Calculations on the mean line of the regular Si atoms inside the amorphous Si3N4 in a stack of Si3N4 on Si(111) with PBEsol on HSE06 geometries (remark: one small model of the interface; the frozen core made Si's shifts 12% too large in test molecules) yield a site-to-site standard deviation of the initial-state Si 2p binding energy shift of 0.29 eV.
Calculations on the mean line of the regular Si atoms inside the amorphous SiO2 in a stack of o-phase HfO2(100) on an amorphous SiO2 layer with PBEsol on HSE06 geometries (remark: one small model of the interface; the frozen core made Si's shifts 12% too large in test molecules) yield a site-to-site standard deviation of the initial-state Si 2p binding energy shift of 0.18 eV.
Calculations on the mean line of the regular Si atoms inside the amorphous SiO2 on the channel's lower face in a stack of HfO2/SiO2/Si(001) structure with nitridation of the SiO2 layer with PBEsol on HSE06 geometries (remark: one small model of the interface; the frozen core made Si's shifts 12% too large in test molecules) yield a site-to-site standard deviation of the initial-state Si 2p binding energy shift of 0.35 eV.
Calculations on the mean line of the regular Si atoms inside the amorphous Si4O5N2 in a stack of Si4O5N2 on Si(001) with PBEsol on HSE06 geometries (remark: one small model of the interface; the frozen core made Si's shifts 12% too large in test molecules) yield a site-to-site standard deviation of the initial-state Si 2p binding energy shift of 0.24 eV.
Calculations on the mean line of the regular Si atoms inside the amorphous Al2SiO5 in a stack of Al2SiO5 on (0001) GaN with PBEsol on HSE06 geometries (remark: one small model of the interface; the frozen core made Si's shifts 12% too large in test molecules) yield a site-to-site standard deviation of the initial-state Si 2p binding energy shift of 0.24 eV.
Calculations on the mean line of the regular Si atoms inside the amorphous SiO2 in a stack of SiO2 film on (1-100)-oriented 4H-SiC with PBEsol on HSE06 geometries (remark: one small model of the interface; the frozen core made Si's shifts 12% too large in test molecules) yield a site-to-site standard deviation of the initial-state Si 2p binding energy shift of 0.27 eV.